Computed values

AgZrPd<sub>2</sub> (P6<sub>3</sub>/mmc)
functional: HSE06 hybrid DFT
elastic stiffness constant C<sub>33</sub>: 211.0 GPa
elastic stiffness constant C<sub>44</sub>: 19.66 GPa
ν (Hill average): 0.402
longitudinal sound speed in the polycrystalline material: 4.383 km s⁻¹
transverse acoustic velocity v<sub>T</sub> in polycrystalline form: 1.773 km s⁻¹
Debye temperature (elastic): 228.3 K

CaTa<sub>2</sub>O<sub>6</sub> (P4/mmm)
functional: HSE06 hybrid DFT
elastic stiffness constant C<sub>33</sub>: 482.1 GPa
elastic stiffness constant C<sub>44</sub>: 60.18 GPa
ν (Hill average): 0.300
longitudinal sound speed in the polycrystalline material: 7.252 km s⁻¹
transverse acoustic velocity v<sub>T</sub> in polycrystalline form: 3.875 km s⁻¹
Debye temperature (elastic): 542.9 K

YSc<sub>2</sub>SnC (P4/mmm)
functional: HSE06 hybrid DFT
elastic stiffness constant C<sub>33</sub>: 217.5 GPa
elastic stiffness constant C<sub>44</sub>: 69.11 GPa
ν (Hill average): 0.181
longitudinal sound speed in the polycrystalline material: 6.391 km s⁻¹
transverse acoustic velocity v<sub>T</sub> in polycrystalline form: 3.988 km s⁻¹
Debye temperature (elastic): 481.6 K

KLaZr2O6 (P4/mmm)
functional: r2SCAN meta-GGA
elastic stiffness constant C<sub>33</sub>: 348.8 GPa
elastic stiffness constant C<sub>44</sub>: 71.92 GPa
ν (Hill average): 0.275
longitudinal sound speed in the polycrystalline material: 7.331 km s⁻¹
transverse acoustic velocity v<sub>T</sub> in polycrystalline form: 4.082 km s⁻¹
Debye temperature (elastic): 560.0 K

Sc5As4S (I4/mmm)
functional: DFT (PBEsol)
elastic stiffness constant C<sub>33</sub>: 224.8 GPa
elastic stiffness constant C<sub>44</sub>: 46.26 GPa
ν (Hill average): 0.234
longitudinal sound speed in the polycrystalline material: 6.088 km s⁻¹
transverse acoustic velocity v<sub>T</sub> in polycrystalline form: 3.590 km s⁻¹
Debye temperature (elastic): 441.7 K

Pt<sub>5</sub>Zn (P4/mmm)
functional: vdW-DF-cx
elastic stiffness constant C<sub>33</sub>: 298.4 GPa
elastic stiffness constant C<sub>44</sub>: 77.77 GPa
ν (Hill average): 0.384
longitudinal sound speed in the polycrystalline material: 4.101 km s⁻¹
transverse acoustic velocity v<sub>T</sub> in polycrystalline form: 1.778 km s⁻¹
Debye temperature (elastic): 243.4 K

Ba<sub>3</sub>AsClBr<sub>2</sub> (P4/mmm), in the Sr<sub>3</sub>AsClBr<sub>2</sub> lattice
functional: r2SCAN meta-GGA
elastic stiffness constant C<sub>33</sub>: 138.3 GPa
elastic stiffness constant C<sub>44</sub>: 6.19 GPa
ν (Hill average): 0.347

Ag4NpO5 (I4/m)
functional: BEEF-vdW
elastic stiffness constant C<sub>33</sub>: 184.0 GPa
elastic stiffness constant C<sub>44</sub>: 24.53 GPa
ν (Hill average): 0.361
longitudinal sound speed in the polycrystalline material: 3.443 km s⁻¹
transverse acoustic velocity v<sub>T</sub> in polycrystalline form: 1.604 km s⁻¹
Debye temperature (elastic): 215.7 K